Calculated properties

- OsSeS (space group R3): DFT-HSE06 calculated least direct gap 0.84 eV, calculated band gap with spin-orbit coupling 0.45 eV
- Sr2Cu2ZrSe5 (space group C2/m): DFT-HSE06 calculated least direct gap 0.98 eV, calculated band gap with spin-orbit coupling 0.66 eV, density 5.53 g/cm³, energy above competing phases 10 meV/atom
- SnGe₂I₆ (space group Fdd2): DFT-HSE06 calculated least direct gap 2.49 eV
- Li₂NdCuOSeS (space group P4/nmm): DFT-HSE06 (remark: 4f levels left out) calculated least direct gap 2.70 eV
- TeSe₂O₆ (space group P2₁/c): DFT-HSE06 calculated least direct gap 2.98 eV, calculated band gap with spin-orbit coupling 2.78 eV, density 4.16 g/cm³, energy above competing phases 64 meV/atom
- K₂PtC₂ (space group P3̄m1): DFT-HSE06 calculated least direct gap 1.66 eV
- Sr₂SF₂ (space group P3̄m1): DFT-HSE06 calculated least direct gap 4.60 eV
- YBiSn2O7 (space group Imma): r2SCANh calculated least direct gap 4.19 eV, calculated band gap with spin-orbit coupling 3.66 eV, density 7.47 g/cm³, energy above competing phases 12 meV/atom
- Ba₄Al₆O₁₂(O₂) (space group Cmc2₁): DFT-HSE06 calculated least direct gap 4.52 eV
- Li₃TlGa₂O₆ (space group Pc): DFT-HSE06 calculated least direct gap 2.67 eV, calculated band gap with spin-orbit coupling 2.68 eV
- CaGeSCl (space group P3̄m1): DFT-HSE06 calculated least direct gap 0.70 eV, calculated band gap with spin-orbit coupling 0.62 eV
- BiIF₂ (space group P3m1): DFT-r2SCAN calculated least direct gap 1.73 eV
- LiBeSb (space group F4̄3m): DFT-HSE06 calculated least direct gap 2.63 eV, calculated band gap with spin-orbit coupling 1.30 eV
- Ca2AgIO6 (space group Pnnm): DFT-HSE06 calculated least direct gap 3.53 eV, calculated band gap with spin-orbit coupling 3.29 eV, density 4.84 g/cm³, energy above competing phases -3 meV/atom
- Cs₃Pb₄CuF₁₂ (space group Immm): DFT-HSE06 calculated least direct gap 3.83 eV, calculated band gap with spin-orbit coupling 3.69 eV, density 5.99 g/cm³, energy above competing phases 52 meV/atom
- GeSi11As (space group Cm): DFT-HSE06 calculated least direct gap 0.82 eV, calculated band gap with spin-orbit coupling 0.71 eV, density 2.82 g/cm³, energy above competing phases 34 meV/atom